Computed values

formula  space group  functional  calculated energy gap [eV]
strontium selenate  I41/a  optB86b-vdW  3.90